Calculated properties

In2SeS [Cm] / PET-OMat-S (machine-learned potential) (remark: doubtful: it includes the strain energy of another functional's geometry) / E_rel (reference: Cm ordering, 39% unlike pairs): 3.653 meV/atom